DFT results

otherwise H-covered Si(001)-2×1, band of the Ge-N stretch of NH2 bonded to Ge (mixed with the wag of NH2 bonded to Ge; the lower in wavenumber of 2 such; one mode per cell) at the reacting site after the step NH3(g) → NH2* + H* (at the two atoms of one dimer (bare Ge and bare Ge)), 2.4 nm² cell by rev-vdW-DF2 (remark: not checked against measurements; the product may have lower forms) => IR intensity per cell with the field normal to the surface 41 km/mol
α-cristobalite SiO₂(101) with a single-silanol density of 4.9 nm⁻², band of the Mo-O stretch of O bonded to Mo and Si (mixed with the Si-O stretch of O bonded to Mo and Si; one mode per cell) at the reacting site after the step O-MoCl4* + H2O + H2O → O-MoCl3(OH)* + HCl + H2O (earlier: MoCl5 binds at O-H and loses Cl as HCl), 1.6 nm² cell by rev-vdW-DF2 (remark: not checked against measurements; the product may have lower forms) => IR intensity per cell with the field normal to the surface 350 km/mol